Calculated properties

## Al4CuNi3 (P4/mmm, No. 123)
DFT (r2SCAN) results
average Bader charge of Ni: -1.94 e
average Bader charge of Cu: -1.39 e
average Bader charge of Al: 1.80 e